[r2SCAN meta-GGA] NiSi in Pnma, orthorhombic, MnP prototype, lattice parameters b < a < c, [100] compression with the remaining stresses relaxed to zero: transverse strain (along [010], at 0.8% compressive strain) = 0.6 %, transverse strain (along [010], at 2% compressive strain) = 1.5 %, transverse strain (along [010], at 4% compressive strain) = 2.8 %, transverse strain (along [010], at 6% compressive strain) = 3.9 %, transverse strain (along [010], at 8% compressive strain) = 5.1 %, transverse strain (along [010], at 10% compressive strain) = 6.2 %
[r²SCAN ΔSCF on HSE06 geometries] Si(001)–HfO2 interface, O atom (bonded to 2 Si at 1.68 to 1.69 Å and 1 Hf at 2.81 Å; 0.3 Å into the amorphous HfO2 from the interface) in a stack (remark: atoms' shifts narrowly missed their lab check; one small model of the interface): core-level O 1s binding-energy shift (relative to the mean line inside the amorphous HfO2) = 1.36 eV
[PBEsol on HSE06 geometries] wurtzite ZnO in P63mc, Ag on Zn's site, charge +1, spin 1, about Cs symmetry, nucleus: Zn with 4 O at 1.95 to 2.03 Å, 3.24 Å from the atom with the most spin (remark: the isotropic part lacks core polarization): isotropic ⁶⁷Zn hyperfine coupling a = -3.84 MHz, axial ⁶⁷Zn hyperfine coupling b (A∥ = a + 2b) = 0.54 MHz
[PW6B95-D3(BJ) on a saddle from the learned potential OrbMol-v2] gas-phase H2O activation by CuCl through oxidative addition to yield CuH(OH)Cl (remark: not checked against measurements; DFT didn't confirm this saddle): transition-state electronic energy relative to the separated reactants (singlet path) = 128.7 kJ/mol